Computed values

[r2SCAN] Li18Si3Ge5 (P3m1) (remark: doubtful: it includes the strain energy of another functional's geometry): ΔH_mix relative to Li9Ge4 (P63/mmc) and Li9Si4 (P63/mmc) = 2.462 meV atom⁻¹